Within optB88-vdW, InS in F-43m is found to have a density of electronic states g(E) within roughly 0.2 eV on either side of the Fermi level of 0.593 states/eV per atom, a mean Fermi speed of 4.557 10⁵ m/s and an E − E(R3̄m) of 264.0 meV/atom. Within LAK, BeZn₂ in No. 139 is found to have a density of electronic states g(E) within roughly 0.2 eV on either side of the Fermi level of 0.234 states/eV per atom. Within optB88-vdW, IrAu₂ in No. 139 is found to have a density of electronic states g(E) within roughly 0.2 eV on either side of the Fermi level of 1.076 states/eV per atom, a mean Fermi speed of 3.423 10⁵ m/s, a spin polarisation near the Fermi level of -7.17 % and a maximum local spin moment of 0.312 Bohr magnetons. Within DFT-LDA, Zn₂AuCu in No. 123 (on the lattice of Pt2AuCu) is found to have a density of electronic states g(E) within roughly 0.2 eV on either side of the Fermi level of 0.267 states/eV per atom and a mean Fermi speed of 9.823 10⁵ m/s.